First-principles data

formula, space group, case, functional, remark, result
V4Co2Ni3, Fmm2, -, N12, -, computed band gap 0.00 eV
TiTaPtAl3, Amm2, "(110) surface, 8.2 Å film", HISS, doubtful: it includes the strain energy of another functional's geometry, surface energy 2.33 J/m²
Sc2ZrN3, P-3m1, -, r2SCAN, -, lattice constant a 3.200 Å; lattice constant c 7.844 Å; density 5.327 g/cm³; mean distance to the nearest neighbour 2.256 Å; shortest distance between two atoms 2.246 Å
ScOF, P41212, "P dopant on an O site (PO), on 1 of 16 sublattice sites", HSE06, -, computed widest gap near the Fermi level 2.162 eV; computed gap between filled and empty levels 2.162 eV; net spin moment of the cell 1 μB; largest spin moment on one atom 0.483 μB
LiLa2AuO2Te2, P-4m2, "neutral La-on-Au antisite, 32-atom cell", HSE06, -, computed gap between filled and empty levels 0.768 eV
LiCdTi2Al2Ga2, Fmm2, -, LDA, -, computed band gap 0.00 eV
Hg2ZnTe3 (11-20) surface, P3m1, 9.0 Å thick, HSE06, doubtful: it includes the strain energy of another functional's geometry, surface energy 0.14 J/m²
Sn3Ge7Si2, Cm, "Al dopant on a Ge site (AlGe) (site 3 of 7), on 1 of 21 sublattice sites", r2SCAN, -, substitution energy 0.18 eV